First-principles data

Q: What does HISS give for a B-site vacancy in c-boron nitride (net spin 1 μB at charge -2 and 0 μB at charge -3) (remark: such values missed their lab check)?
A: The reorganisation energy λ for q = -2, starting at the q = -3 equilibrium geometry is 0.64 eV, the Huang–Rhys factor S for relaxation in charge state -2 from the geometry of charge state -3 is 5.2, the accepting-mode phonon energy ħΩ for charge state -2, along the -2/-3 configuration coordinate is 116 meV, the reorganisation energy λ for q = -3, starting at the q = -2 equilibrium geometry is 0.69 eV, the Huang–Rhys factor S for relaxation in charge state -3 from the geometry of charge state -2 is 5.3 and the accepting-mode phonon energy ħΩ for charge state -3, along the -2/-3 configuration coordinate is 125 meV.